[PBEsol] β-Si3N4(0001) with 6.0 NH2 and 6.0 NH per nm², band of the antisymmetric C-H stretch of CH3 bonded to C (4 modes per cell) at the reacting site after the step N-H* + Hf(MeCp)2Me(OMe) → N-Hf(MeCp)2(OMe)* + CH4, 1.5 nm² cell (remark: not checked against measurements; the product may have lower forms; rough, from few k-points): infrared intensity (per cell, summed over both in-plane directions) = 35 km/mol
[B2GP-PLYP-D3(BJ)//ωB97X-D3(BJ)] gaseous Mo(Me-amd), name: (N,N'-dimethylacetamidinato)molybdenum (remark: not checked against measurements): vertical ionization energy = 5.61 eV, adiabatic ionization energy = 5.10 eV